First-principles data

A Bi atom occupying an As lattice site in alpha-As2Te3 [No. 12] (4i Wyckoff site, 3 Te neighbours, mean distance 2.67 Å) was studied in HSE, where its distance from the Bi atom to its nearest neighbour, Te (charge 0) equals 2.87 Å and its displacement of the Bi atom from the lattice site (charge 0) equals 0.34 Å.